## hydroxyl-covered monoclinic HfO2(-111) with OH densities of 2.3 nm⁻² (terminal) and 2.3 nm⁻² (bridging), Hf atom (in C9H24HfN3; bonded to 3 N, and to 2 O of the surface) of the adsorbed product of the step O-H* + Hf(NEtMe)4 → O-Hf(NEtMe)3* + HNEtMe, coverage 0.76 × 10¹⁴ cm⁻²
PBEsol ΔSCF on r2SCAN+rVV10 geometries results
remark: its lab check passed, but had no case like this; the product may have lower forms; less sure for a transition metal in a compound
E_B(Hf 4f7/2) − E_B(substrate Hf 4f7/2): -0.65 eV